[HSE06 on r2SCAN geometries] amorphous InGaZnO4 generated with a cooling rate of 3 K/ps, O atom (bonded to 2 In, 1 Ga and 1 Zn; to 1 In, 1 Ga and 1 Zn without the defect; 3.15 Å from the defect) at an O vacancy with one H 2.2 Å away (charge -1; as H on metal; the missing O was bonded to 1 In, 1 Ga and 2 Zn; the metals nearest to the vacant site are Ga at 1.7 Å, Zn at 1.8 Å, Zn at 2.3 Å, In at 2.4 Å and Zn at 2.9 Å) (remark: such values missed their lab check; a learned potential made the glass; metals trap two of the electrons, and in HSE06 such forms are almost never as stable as charge +1): C_Q(¹⁷O) = 3.24 MHz
[r2SCAN ΔSCF] zinc-blende GaAs, nearest-neighbor H_i–Zn_Ga pair, charge 0, atom: Zn with 1 H at 1.87 Å and 3 As at 2.38 to 2.39 Å, part of the defect (remark: such values missed their lab check, which had only other elements; one k-point can split like atoms by about 0.3 eV): Zn 2p core-level binding energy shift relative to substitutional Zn on the Ga site in charge state -1 = 0.77 eV, initial-state component of the Zn 2p XPS chemical shift, referenced to zinc substituting for gallium in the -1 charge state = 0.75 eV, Zn 2p XPS shift due to final-state effects (referenced to zinc substituting for gallium in the -1 charge state) = 0.02 eV